{"formula": "α-aluminium oxide", "sg": "No. 167", "case": "substitutional Mn on the Al site, charge +1, spin 3/2, about C3 symmetry, nucleus: Mn with 6 O at 1.87 to 1.92 Å, part of the defect and with the most spin", "xc": "HSE06", "remark": "transition-metal guests' couplings missed their lab check; the orbital term is left out, and may be large", "principal ⁵⁵Mn hyperfine value (smallest in size) [MHz]": -120, "principal ⁵⁵Mn hyperfine value (middle in size) [MHz]": -123, "principal ⁵⁵Mn hyperfine value (largest in size) [MHz]": -123, "core-polarization part of the isotropic ⁵⁵Mn hyperfine coupling [MHz]": -252}
{"formula": "GaN (gallium(III) nitride)", "case": "vacancy–Mn defect pair (Vac_N–Mn_Ga), charge -1, spin 2, about C1 symmetry, nucleus: Mn with 3 N at 2.10 to 2.14 Å, part of the defect and with the most spin", "xc": "HSE06", "remark": "transition-metal guests' couplings missed their lab check; may be spin-contaminated; the orbital term is left out, and may be large", "principal ⁵⁵Mn hyperfine value (smallest in size) [MHz]": -96.0, "principal ⁵⁵Mn hyperfine value (middle in size) [MHz]": -120, "principal ⁵⁵Mn hyperfine value (largest in size) [MHz]": -132, "core-polarization part of the isotropic ⁵⁵Mn hyperfine coupling [MHz]": -265}